{"formula": "monoclinic HfO2", "sg": "P21/c", "case": "Er on Hf's site", "xc": "DFT-HSE06", "remark": "not checked against measurements", "highest stable charge q [e]": 1, "lowest stable defect charge state [e]": -1}